DFT results

| Formula | System | Theory | Remark | Carbon 1s electron binding energy below the Fermi level after calibration against a single experimental peak [eV] |
|---|---|---|---|---|
| pristine Ru(0001) | C atom (bonded to 2 H, N and C) of intact adsorbed BuNH2, adsorption density 0.99 nm⁻² | PBEsol ΔSCF on r²SCAN+rVV10 geometries | its lab check passed, but had no case like this | 285.81 |